In the lab, ZnTe (F-43m) shows a band gap of 2.3 eV (bulk). ZnTe (F-43m) was studied in DSH, where its calculated E_gap equals 2.46 eV.
AlIn₃Ga₂As₂P₄ (C2) was studied in PET-OMAD-S (machine-learned potential), where its ΔHf equals -0.29 eV per atom.
As measured, unstrained ZnSe (F-43m) has a static permittivity of 9.1 (clamped). wurtzite ZnSe (P6₃mc) (-0.5% uniaxial strain along [11-20]) was studied in r2SCAN, where its ε(0) equals 9.2.
intermetallic ZrPtAl (P6₃/mmc) was studied in AM05 (remark: doubtful: it includes the strain energy of another functional's geometry), where its ΔHf equals -0.96 eV per atom.
intermetallic PtLi₂Cu₄ (I4/mmm) (on the lattice of PtAu2Cu4) was studied in vdW-DF-cx, where its calculated E_gap equals 0.00 eV.
the strontium copper oxide Sr₂CuO₃ (Immm) was studied in HSE06, where its density of states within about 0.2 eV of the Fermi energy equals 0.087 states/eV per atom.
the scandium sodium telluride ScNaTe₂ (P-3m1) was studied in LDA, where its ΔHf equals -1.21 eV per atom.
Within DSH, Sn2BO3Br (P321) (on the lattice of Pb2BO3Br) is found to have a calculated E_gap of 4.28 eV.